Computed values

At the ωB97X-D3(BJ) level, gaseous Hf(OMe)4(NMe3) (name: tetramethoxo(trimethylamine)hafnium) shows a q_Hirshfeld(Hf) of 0.77 e, a minimum Hirshfeld fragment charge q(OMe) of one methoxo ligand of -0.25 e, a maximum Hirshfeld charge among the OMe ligands of -0.23 e and a sum of Hirshfeld atomic charges over the trimethylamine ligand of 0.22 e.